[r2SCAN+rVV10] KBiS2 (Fd-3m, No. 227): net moment = 0.00 μB/atom
[HSE06] N2O3 (P-421m): calculated band gap = 3.95 eV
[r²SCAN] Al16O23 (P1): energy of formation = -3.19 eV/atom
[r2SCAN+rVV10] Ga12SbAs2P9 (P31m, No. 157): density = 4.55 g/cm³, energy above competing phases = 32 meV/atom, cohesive energy = 3.66 eV/atom